compound; theory; remark; segregation energy from the same defect in bulk NiAl (negative if bound) [eV]
Σ3 (111)[1-10] symmetric tilt grain-boundary diffusion of the substitutional In–vacancy pair, vacancy on Ni sites, in CsCl-type NiAl; RPBE; not checked against measurements; -1.66